Simulation summary

Task: estimate the r2SCAN result for N_O+H near the a-SiO2/a-InGaZnO4 interface (model 2) (1.5 Å into the amorphous InGaZnO4 from interface 1) (remark: one site in one model; shallow levels aren't counted; the passivant doesn't stay bonded at the defect; a nearby site is lower; a lower state of another sort isn't counted; includes a wider rearrangement of the stack; a more oxidized form may be more stable; its depth differs with its charge).
Answer: stable defect charge at E_F − E_V = 0, with E_V that of a-InGaZnO4 6 e

Q: What does HSE06 give for interstitial-type O defect near the boundary of non-crystalline Al2O3 on non-crystalline InGaZnO4 (3.0 Å into the amorphous InGaZnO4 from interface 2, bonded to 1 In + 1 O + 1 Zn at charge 0, bonded to 1 Al + 2 In + 1 Zn at charge -2) (remark: one site in one model; shallow levels aren't counted; includes a wider rearrangement of the stack; its depth differs with its charge)?
A: The stable defect charge at E_F − E_V = 0, with E_V that of a-InGaZnO4 is 0.00 e and the thermodynamically stable charge state for E_F at the a-InGaZnO4 CBM is -2 e.